First-principles data

Eu₃(SeO₃)₂Cl₂ [C2, no. 5]
functional: r²SCAN
magnetisation μ_0M: 1.03 T